Computed values

| Formula | Symmetry | Method | Remark | Result |
|---|---|---|---|---|
| TbBS3 | Pna21 | PBE | 4f moments left out | net spin moment 0.00 μB per atom |
| FeCr3Hf2 | R-3m | PBE | - | formation energy from the elements -0.13 eV/atom |